| compound | system | method | remark | total energy with respect to the P3m1 structure [meV per atom] |
|---|---|---|---|---|
| wurtzite SiC | initial structure: wurtzite | DFT (PBE) | doubtful: it includes the strain energy of another functional's geometry | 3.08 |